{"compound": "WRuB₄ (112̄0) surface", "space_group": "P6̄m2, no. 187", "system": "7.3 Å film", "method": "PBEsol+DMFT", "theoretical band gap [eV]": 0.00}
{"compound": "half-Heusler YbPtSb (110) surface", "system": "4.6 Å film", "method": "HSE06", "remark": "doubtful: it includes the strain energy of another functional's geometry", "surface energy γ [J/m2]": 0.71}